DFT results

AuNb (P4/nmm) | DFT-r2SCAN (remark: without LO-TO splitting) | highest zone-center phonon 236 cm⁻¹
InAl3P3Sb (Pmm2), +3% biaxial strain in the (001) plane | DFT-HSE06 (remark: without LO-TO splitting) | highest zone-center phonon 411 cm⁻¹
rock-salt TiC (Fm-3m) | PET-MAD-S 1.6 (machine-learned potential) (remark: without LO-TO splitting) | highest zone-center phonon 469 cm⁻¹
MgSeO<sub>4</sub> (I-4) | SevenNet-l3i5+D3(BJ) (machine-learned potential) (remark: without LO-TO splitting) | highest zone-center phonon 863 cm⁻¹
Cs2NaInI4 (P2/m), +3% biaxial strain in the (001) plane, other dimensions held | DFT-PBEsol (remark: without LO-TO splitting) | highest zone-center phonon 98 cm⁻¹
Ti<sub>5</sub>S<sub>4</sub> (I4/m) | PET-OMat-S (machine-learned potential) (remark: without LO-TO splitting) | highest zone-center phonon 365 cm⁻¹
InCuAg (I4mm) | PET-MAD-S 1.6 (machine-learned potential) (remark: without LO-TO splitting) | highest zone-center phonon 163 cm⁻¹
LiO<sub>8</sub> (Cm) | DFT-r2SCAN (remark: without LO-TO splitting) | highest zone-center phonon 1541 cm⁻¹